CsSnTeS2 (space group P1) by ωB97X → theoretical band gap 6.4 eV